orthorhombic HfSc<sub>2</sub>Se<sub>4</sub> in Cmmm by Meep, on r2SCAN → polarization extinction ratio (PER) of the wire grid at 248 nm 40.9 dB, 248 nm transmittance as a wire-grid polarizer 42 %